Computed values

Crystal  Case  Method  Remark  Result
bare TiN(100)  Mo(CO)6 adsorbed on a full inhibitor layer of butanal (bound by butanal → C4H7O* + ½ H2; 5.6 per nm²), 1.78 nm² cell  transition-state theory on r²SCAN+rVV10  not checked against measurements; with estimated vibrations  activation energy for molecular desorption from the Arrhenius equation at 250 °C 0.44 eV; log10 of the pre-exponential for desorption of the adsorbed molecule without reaction, in s⁻¹, at 250 °C 16.4; log10 of the rate coefficient for molecular desorption in s⁻¹ at 150 °C 11.1; log10 of the rate coefficient for molecular desorption in s⁻¹ at 250 °C 12.2; log10 of the rate coefficient for molecular desorption in s⁻¹ at 350 °C 12.8
bare W(110)  reaction MoCl5 → MoCl4* + Cl* at a full inhibitor layer of (3-aminopropyl)triethoxysilane (bound by APTES → SiC7H18NO2* + C2H5O*; 1.3 per nm²), 1.48 nm² cell, gas at 10 Pa  transition-state theory on optB88-vdW//r²SCAN+rVV10  not checked against measurements; from a constrained structure, not a true saddle; the reference layer relaxed to a lower form; with estimated vibrations  lg of the reactive collision probability at the surface at 400 °C 0.0
amorphous HfO2 with 6.7 OH per nm²  reaction O-H* + HfCl4 → O-HfCl3* + HCl at a full inhibitor layer of benzoic acid (bound by PhCOOH + OH* → C7H5O2* + H2O; 5.0 per nm²), 1.19 nm² cell, gas at 10 Pa  transition-state theory on r²SCAN+rVV10  not checked against measurements; from a constrained structure, not a true saddle; one patch of a glass that a learned potential made; the final products' energy is unknown; with estimated vibrations  log10 of the net turnover frequency in s⁻¹ at 150 °C, neglecting competing reactions -42.2; log10 of the net turnover frequency in s⁻¹ at 250 °C, neglecting competing reactions -34.4; log10 of the net turnover frequency in s⁻¹ at 350 °C, neglecting competing reactions -29.1
amorphous SiO₂ surface with an OH density of 4.1 nm⁻²  H2O adsorbed on a full inhibitor layer of CF3COOH (bound by CF3COOH + OH* → C2O2F3* + H2O; 3.4 per nm²), 1.45 nm² cell  transition-state theory on HSE06-D3(BJ)//r²SCAN+rVV10  r2SCAN+rVV10 missed its lab check on layers' densities and losses; one patch of a glass that a learned potential made; the slab has a lower form  activation energy for molecular desorption from the Arrhenius equation at 250 °C 0.41 eV; log10 of the rate coefficient for molecular desorption in s⁻¹ at 150 °C 11.0; log10 of the rate coefficient for molecular desorption in s⁻¹ at 250 °C 12.0; log10 of the rate coefficient for molecular desorption in s⁻¹ at 350 °C 12.6; log10 of the rate coefficient for molecular desorption in s⁻¹ at 450 °C 13.0
clean (111) facet of Cu  reaction Mo(C6H6)2 → Mo(C6H6)* + C6H6*, 0.88 nm² cell  r²SCAN+rVV10  this method missed its lab check on barriers; a lower path may exist; crowded by its periodic images  barrier height measured from the adsorbed state 1.45 eV
Ru(0001), with a quarter layer of O in hcp hollows (2×2)  reaction [C6H6N]H* + Ru(EtCp)2 → [C6H6N]Ru(EtCp)* + EtCpH (Ru(EtCp)2 = bis(ethylcyclopentadienyl)ruthenium) at a full inhibitor layer of aniline (bound by aniline → C6H6N* + ½ H2; 4.0 per nm²), less one molecule per cell,, 1.76 nm² cell, gas at 10 Pa  transition-state theory on rev-vdW-DF2//r²SCAN+rVV10  not checked against measurements; with estimated vibrations  decadic logarithm of the rate coefficient in s⁻¹ for reaction out of the adsorbed state at 250 °C -6.4